Simulation summary

r²SCAN+SOC run on MgCd2SeTe2 (Imm2, no. 44), In_Cd center (next to 2 Se and 2 Te), 1 of 10 replaced (remark: doubtful: it includes the strain energy of another functional's geometry) finished: substitutional energy = 1.03 eV
HSE06 run on Rb6Li2Ag4Bi3Sb (Cm, no. 8) finished: mean Bi–neighbor distance (2 nearest neighbors) = 2.784 angstrom, mean Sb–neighbor distance (2 nearest neighbors) = 2.729 angstrom